First-principles data

LAK on r2SCAN geometries run on Cd-substituted 4H-SiC (P63mc, dopant concentration 7.6×10²⁰ cm⁻³, 1.56% of C positions), dopants: neutral and periodic, site: hexagonal, neighbors: 4 Si, lattice: undoped r2SCAN, site symmetry: 3m, SOC: off (remark: not checked against measurements) finished: theoretical mean energy of the lowest minority-spin Cd p level in the gap (above the valence band edge) = 1.91 eV, theoretical bottom of the lowest minority-spin Cd p level in the gap (above the valence band edge) = 1.85 eV, theoretical top of the lowest minority-spin Cd p level in the gap (above the valence band edge) = 1.96 eV, filling of the lowest minority-spin Cd p level in the gap = 100 %, share on Cd of the lowest minority-spin Cd p level in the gap = 28 %
ωB97M-V/SMD//B3LYP-D4 run on first intermediate in the aqueous cleavage of the Hf-O bond of Hf(OSiH3)2(OH)-OSiH3 (a cluster model of a silicate of Hf) by F⁻, 3 further explicit waters, etchant at 1 mol/L, a path on which the metal first binds the new group; at this point: with the bond whole and a new group other than water on the metal finished: Wiberg bond index of the Hf–O bond to the leaving group = 0.68, charge of the central Hf in Knizia's intrinsic atomic orbital scheme = 1.69 e, leaving-oxygen IAO charge = -0.98 e, WBI of the newly formed Hf–F bond = 0.60
transition-state theory on PBE0-D3(BJ) on r2SCAN+rVV10 geometries run on Ta3N5 (amorphous), one H2 molecule (remark: not checked against measurements; a learned potential made the glass; for the intact gas, which may also react with the glass; may be too low, as a cell with no path isn't counted; uncertain by an order of magnitude or more; a real film may be far more permeable) finished: 2-cell median of log₁₀ permeability at 25 °C in the dilute limit, with permeability in mol·m/(m²·s·Pa) = -41.8, 2-cell median of log₁₀ permeability at 200 °C in the dilute limit, with permeability in mol·m/(m²·s·Pa) = -31.4, 2-cell median of log₁₀ permeability at 400 °C in the dilute limit, with permeability in mol·m/(m²·s·Pa) = -26.2
PBEsol ΔSCF on r2SCAN geometries run on monoclinic HfO2 (P21/c), La on Hf's site next to Zr on Hf's site, charge -1, atom: Hf with 7 O at 2.04 to 2.25 Å, 3.4 Å from the defect (remark: such values missed their lab check, which had only other elements; the frozen core may make Hf's shifts 10 to 20% too large) finished: Hf 4f core-level shift relative to the perfect crystal = -0.34 eV
DD-r2SCAN run on alpha-quartz silicon dioxide (P3_221, no. 154), aluminum–potassium complex (Al_Si–K_i), minimum-energy configuration at every charge state (remark: the supercell may bias an open shell's anisotropy; depends on the cell's size; not checked against measurements) finished: lowest principal value of the defect elastic dipole, q = +1, Fermi energy at the valence-band maximum (expansion positive) = 2.4 eV, intermediate principal value of the force dipole tensor (elastic dipole, positive for dilation of the crystal) in the +1 charge state, E_F at the valence band top = 9.8 eV, largest principal value of the elastic dipole tensor in charge state +1 with the Fermi level at the VBM (positive for lattice expansion) = 16.8 eV
r2SCAN+rVV10 run on a-BN (sp²), reaction B-N + HBr → B-Br + H-N of one molecule with one B-N bond, product of attack at the B of one BN3 unit, on a typical 1.46 Å bond whose leaving N was shared by 3 B at 121° and 129° to it (remark: the glass is a bond-switching model; the molecule splits at another bond first; the attacked bond doesn't fully break) finished: q_Bader(attacked B) = 2.15 e, net Bader charge on the departing N = -1.93 e, net atomic charge of the molecule's Br from Bader analysis = -0.62 e, QTAIM charge of the transferred H atom = 0.42 e
HSE06 ΔSCF on r2SCAN+rVV10 geometries run on pristine monoclinic ZrO2(-111), surface Zr atom (bonded to 6 O, and to Cl of the adsorbate; 1.3 Å below the adsorbate-free surface's top heavy atom; one of 4 alike) beside reacted PCl3 (split into Cl2P (on O and Zr) and Cl (on Zr)), surface concentration Γ = 0.75 nm⁻² (remark: its lab check passed, but had no case like this; other products may be lower; less sure for a transition metal in a compound) finished: Zr 3d5/2 binding energy shift relative to the substrate peak = 0.09 eV
r2SCAN+rVV10 run on otherwise H-covered Si(110), band of the Si-Si stretch of SiH3 bonded to Si (mixed with the Si-Si stretch of SiH2 bonded to two Si; motion of the slab's own bonds; one mode per cell) at the reacting site before the step Si2H5* → SiH* + SiH4(g) (at two bonded surface atoms (Si-Si2H5 and Si-H)), 1.3 nm² cell (remark: less sure, as it couples to atoms that were held) finished: band composition (share of the assigned motion) = 58 %
RPBE on rescaled rev-vdW-DF2 geometries run on outward O transport at the C49-TiSi2(021) surface terminated by Si, axes a < c < b, the most weakly bound atom of an adsorbed layer of 4.9 O atoms/nm² (4 per cell), with the others left on the surface, from its most stable site up to 2.37 Å deep to that on the surface (remark: not checked against measurements; the real surface would probably be partly covered by its own adatoms) finished: overall electronic energy barrier (w/o ZPVE) = 0.18 eV
LAK on r2SCAN geometries run on non-crystalline In–Ga–Zn oxide with [In]:[Ga]:[Zn] = 5:1:6, In atom (bonded to 5 O; 3.63 Å from the defect) at an O vacancy holding two H (charge 0; as two H on metals; the missing O was bonded to 1 In and 2 Zn; nearest metals Zn at 1.9 Å, In at 2.1 Å, Zn at 2.1 Å, Zn at 2.8 Å and Zn at 3.0 Å) (remark: such values missed their lab check, which had only other elements; a learned potential made the glass; includes a lasting rearrangement of the glass) finished: ¹¹⁵In nuclear quadrupole coupling constant (C_Q) = 277 MHz
RPBE//rev-vdW-DF2 run on CCCHC(CF2)O* → CCCHC(CF)O* + F*, Al/Cu-terminated θ-CuAl2(101) (remark: not checked against measurements) finished: Δ_rE for separately adsorbed species = -1.38 eV
DFT-r2SCAN run on amorphous ternary oxide containing gallium and zinc in a mole ratio of 2 to 1, H atom (neighbours Zn at 1.71 Å (which has 3 O), Ga at 1.84 Å (3 O); nearest O at 2.47 and 2.51 Å) at an O vacancy with one H 3.0 Å away (charge 0; as H on metal; the missing O was bonded to 2 Ga and 2 Zn; the metals nearest to the vacant site are Ga at 1.9 Å, Zn at 2.1 Å, Ga at 2.1 Å, Zn at 3.2 Å and Ga at 3.2 Å) (remark: a learned potential made the glass; this form is never the stable one in HSE06) finished: s contribution to the local spin moment in the PAW sphere = 0.024 electrons